Computed values

| Crystal | Space group | System | Functional | Remark | Surface energy γ [J/m²] |
|---|---|---|---|---|---|
| YZr₄N₆(154) surface | Cmcm, no. 63 | - | r²SCAN | - | 1.94 |
| Fe₃Co₂Ga₃(011̄5) surface | R3m, no. 160 | - | r²SCAN | - | 1.60 |
| scheelite SrWO4 | I41/a | (101) surface | r²SCAN+rVV10 | - | 0.83 |
| NbNi₄(100) surface | Imma, no. 74 | non-spin-polarized | r²SCAN | - | 2.50 |
| Hg₃SeS₂(112̄) surface | C2, no. 5 | - | r²SCAN | - | 0.21 |
| Co2InGe | Fm-3m | (111) surface | r²SCAN | - | 0.87 |
| V₃W₃B₈(015) surface | Pmm2, no. 25 | - | r²SCAN | - | 2.60 |
| ScAlN2 | Pna21 | (100) surface | r²SCAN | - | 1.82 |
| Sn₃Si(001) surface | P4̄m2, no. 115 | - | r²SCAN+rVV10 | - | 0.86 |
| Cu₂HgSnTeSe₃(001) surface | Cm, no. 8 | - | r²SCAN+rVV10 | - | 0.41 |
| ZnSiSb2 | I-42d | (100) surface | r²SCAN | - | 0.63 |
| thorium dodecaboride (ThB₁₂) | Fm3̄m, no. 225 | (211) slab | r²SCAN | - | 2.74 |
| KTb₂CuS₄(001) surface | Cmcm, no. 63 | - | r²SCAN | - | 0.55 |
| Mo₂RuB₂(110) surface | Pnnm, no. 58 | - | r²SCAN | - | 3.04 |
| NaCaYCdF₈(111) surface | Pmmm, no. 47 | - | r²SCAN | - | 0.47 |
| Ca₂NbO₄(111) surface | Pbam, no. 55 | - | r²SCAN | - | 0.97 |
| Sr3Al2O6 | R-3 | (21-31) surface | r²SCAN | may be polar | 1.25 |
| Ag₂HgSnTe₄(211) surface | I4̄2m, no. 121 | - | r²SCAN+rVV10 | - | 0.40 |
| CaGdZn₄(121) surface | Imm2, no. 44 | - | r²SCAN | - | 1.02 |
| Ba₃CuAu₂(101) surface | Pnma, no. 62 | - | r²SCAN+rVV10 | - | 0.45 |
| Li₂InAlTe₄(210) surface | C2, no. 5 | - | r²SCAN+rVV10 | - | 0.48 |
| Cu6Ge | R-3 | (11-20) surface | r²SCAN | - | 1.49 |
| ZrNbNi₆(0001) surface | P6̄m2, no. 187 | non-spin-polarized | r²SCAN | - | 2.19 |
| Al4C2SeS | P3m1 | (11-20) surface | r²SCAN | - | 1.06 |